Simulation summary

Crystal; Space group; System; Functional; Remark; Result
isolated Ti atom on suspended pristine single-layer h-BN; -; -; HSE06+rVV10 on r2SCAN+rVV10 geometries; "not checked against measurements; assumes that the spin changes freely"; barrier to pass through the sheet from where it lands 5.10 eV
diamond cubic Si; Fd-3m; Pt on Si's site next to interstitial O, charge -1, spin 1/2, about Cs symmetry, nucleus: Si with 4 Si at 2.33 to 2.37 Å, 3.99 Å from the atom with the most spin, mean of 2 alike; hybrid DFT (HSE06); sensitive to the k-mesh; "net spin on the atom (in its Voronoi cell) 0.020 electrons; net s spin on the atom (in its PAW sphere) 0.002 electrons; net p spin on the atom (in its PAW sphere) 0.009 electrons"
clean CoSi2(111) surface with Si–Co–Si trilayer termination; -; "surface Co atom (bonded to 7 Si, and to W of the adsorbate; 0.6 Å below the adsorbate-free surface's top heavy atom) beside reacted W(CO)6 (split into C5O5W (on Co and Si) and CO (on Co)), adsorbed at a surface density of 0.91 × 10¹⁴ per cm²"; PBEsol ΔSCF on r2SCAN+rVV10 geometries; "its lab check passed, but had no case like this; its calibration, in a metal, may not carry over; other products may be lower"; core-level Co 2p3/2 binding energy (from the Fermi level, calibrated to one measured line) 778.42 eV
gas-phase fragmentation of the loose ion–neutral complex CHFBr2⁻ to H⁻ + CFBr2; -; -; ωB97M-V//ωB97X-D3(BJ); not checked against measurements; dissociation energy at 0 K 4.37 eV
β-molybdenum disilicide; -; interstitial Cr atom; DFT (r2SCAN); a lower state may be missing; "unpaired electrons (charge +2) 0.0; unpaired electrons (charge +1) 1; local moment on the Cr atom (charge +1, in its PAW sphere) 0.55 μB"
Pd3Bi; Pmma; r2SCAN-relaxed structure, c < b < a; DFT (r2SCAN); -; "product ρλ of resistivity and mean free path (constant mean free path, along a) 20.8 ×10⁻¹⁶ Ω m²; product ρλ of resistivity and mean free path (constant mean free path, along b) 25.7 ×10⁻¹⁶ Ω m²; product ρλ of resistivity and mean free path (constant mean free path, along c) 14.3 ×10⁻¹⁶ Ω m²; product ρλ of resistivity and mean free path (constant mean free path, from the conductivity's mean over directions) 19.1 ×10⁻¹⁶ Ω m²"
non-crystalline In-Zn oxide of metal composition In:Zn = 1:3; -; O atom (bonded to 1 In and 3 Zn at 1.97 to 2.16 Å) (the lower in coupling of 2 such), quenched, defect-free, sample ID 3; LAK on r2SCAN geometries; "such values missed their lab check; a learned potential made the glass"; quadrupole coupling C_Q of ¹⁷O -2.31 MHz
bare (10-10) surface of GaN; -; etch step PF3(g) → F (on 1 Ga) + PF2 (on 1 Ga and 1 N) (PF3 breaking its P-F bond), in-plane cell area of 0.99 nm²; RPBE//r2SCAN+rVV10; not checked against measurements; reaction energy (from the separated reactants to the product) -1.13 eV
Al3Nb (niobium trialuminide); I4/mmm; antisite Nb on the Al sublattice, D0_22-ordered, aluminum site at Wyckoff 2b; r2SCAN + defect scattering theory; "not checked against measurements; only the initial slope, as a whole at.% may add far less; may not be converged with the cell's size"; "residual resistivity in the dilute limit (averaged over directions) 136 μΩ cm per at.%; residual resistivity in the dilute limit (along a) 170 μΩ cm per at.%; residual resistivity in the dilute limit (along c) 70.0 μΩ cm per at.%"
reaction Al(acac)(CH3)* → Al(CH3)* + acac* on Co(0001); -; acac: acetylacetonate; optB88-vdW//rev-vdW-DF2; the same calculation in rev-vdW-DF2 missed its lab check; activation barrier from the adsorbed reactant 1.05 eV
the gas-phase dissociative electron attachment e⁻ + TaCl4(OEt) → TaCl4⁻ + OEt; -; -; B2GP-PLYP-D3(BJ)//ωB97X-D3(BJ); "not checked against measurements; a ground state's spin is unsure; a structure keeps a stray imaginary mode"; thermochemical threshold energy at 0 K 2.55 eV
HF on (1×1)-H/Ru(0001), H at fcc sites; -; non-dissociative adsorption, θ = 0.99 nm⁻²; r2SCAN+rVV10; -; "net Bader charge on the adsorbate -0.04 e; work function change on adsorption 0.65 eV"